Computed values

1. tetragonal Ba2MnNiO6 [No. 123], uniaxial [110] strain of +1%, laterally clamped: revPBE average DOS within approximately ±0.2 eV of the Fermi level 1.000 states/eV per atom, spin polarization near the Fermi level -1.87 %, maximum site-projected spin moment 2.469 Bohr magnetons
2. Mn [Im-3m]: LDA average DOS within approximately ±0.2 eV of the Fermi level 2.050 states/eV per atom, avg. Fermi velocity vF 3.213 10⁵ m/s, spin polarization near the Fermi level 13.43 %, maximum site-projected spin moment 0.289 Bohr magnetons [expt.: Mn (α (A12), I-43m): ordered moment = 0.5 μB (for Mn, 24g2 site)]
3. cubic Ba2RuTaO6 [No. 225]: r2SCAN average DOS within approximately ±0.2 eV of the Fermi level 0.337 states/eV per atom, spin polarization near the Fermi level -99.83 %, maximum site-projected spin moment 0.783 Bohr magnetons
4. hexagonal WPb2 [No. 180], under biaxial strain of +2% in the (0001) plane, other dimensions fixed: PBEsol average DOS within approximately ±0.2 eV of the Fermi level 0.695 states/eV per atom, energy relative to the unstrained structure 11.13 meV/atom, average of the two in-plane principal stresses (tension taken as positive) 3.790 GPa
5. LiAu [R-3m]: PW91 average DOS within approximately ±0.2 eV of the Fermi level 0.300 states/eV per atom, avg. Fermi velocity vF 9.878 10⁵ m/s
6. trigonal Fe2Ni [No. 164], biaxially strained by +1% in the (0001) plane: PBE average DOS within approximately ±0.2 eV of the Fermi level 1.006 states/eV per atom, avg. Fermi velocity vF 2.914 10⁵ m/s, spin polarization near the Fermi level -66.91 %, maximum site-projected spin moment 2.572 Bohr magnetons, energy relative to the unstrained structure 2.220 meV/atom, average of the two in-plane principal stresses (tension taken as positive) 2.920 GPa
7. Mo [Im-3m]: PBEsol average DOS within approximately ±0.2 eV of the Fermi level 0.617 states/eV per atom, avg. Fermi velocity vF 7.951 10⁵ m/s, Hill shear modulus 124.6 GPa, modulus of elasticity (Hill average) 326.0 GPa, C11 496.4 GPa, C12 177.3 GPa [expt.: shear modulus = 125.6 GPa, Young's modulus = 324 GPa (bcc), C11 = 460 GPa (bcc, single crystal, 298 K), C12 = 176 GPa (bcc, single crystal, 298 K)]
8. rock-salt TiN: RPBE+SOC average DOS within approximately ±0.2 eV of the Fermi level 0.436 states/eV per atom, avg. Fermi velocity vF 6.857 10⁵ m/s, Hill shear modulus 177.3 GPa, modulus of elasticity (Hill average) 434.1 GPa, C11 538.7 GPa, C12 124.3 GPa [expt.: shear modulus = 176.2 GPa, Young's modulus = 350 GPa, C11 = 631 GPa (cubic), C12 = 165 GPa (cubic)]
9. orthorhombic TiTa [No. 65], at the lattice parameters of TiMo: PBE+SOC average DOS within approximately ±0.2 eV of the Fermi level 1.471 states/eV per atom, avg. Fermi velocity vF 3.776 10⁵ m/s
10. tetragonal Co2NiSi6 [No. 139], under biaxial strain of +1.6% in the (110) plane, other dimensions fixed: vdW-DF2 average DOS within approximately ±0.2 eV of the Fermi level 0.301 states/eV per atom, energy relative to the unstrained structure 5.335 meV/atom, average of the two in-plane principal stresses (tension taken as positive) 3.680 GPa
11. rhombohedral LaScCO [No. 160]: PBEsol (remark: doubtful) average DOS within approximately ±0.2 eV of the Fermi level 0.184 states/eV per atom
12. cubic K2TaCl6 [No. 225], P = 0.5 GPa: RPBE average DOS within approximately ±0.2 eV of the Fermi level 0.786 states/eV per atom
13. rhombohedral Co2CuAl2 [No. 160]: PBEsol average DOS within approximately ±0.2 eV of the Fermi level 0.776 states/eV per atom, spin polarization near the Fermi level -50.02 %, maximum site-projected spin moment 1.658 Bohr magnetons, Drude ħω_p (rms average over x, y and z) 5.224 eV, bare in-plane plasma frequency ωp,ab 5.253 eV, intraband plasma energy for polarisation parallel to the c axis 5.167 eV
14. trigonal Li2H [No. 164]: PBE+D3 average DOS within approximately ±0.2 eV of the Fermi level 0.179 states/eV per atom, avg. Fermi velocity vF 6.766 10⁵ m/s
15. PtSi [Pnma], at 12 GPa: LDA average DOS within approximately ±0.2 eV of the Fermi level 0.221 states/eV per atom
16. hexagonal NbCrSi [No. 189], at the lattice parameters of NbCrGe: PW91 average DOS within approximately ±0.2 eV of the Fermi level 0.550 states/eV per atom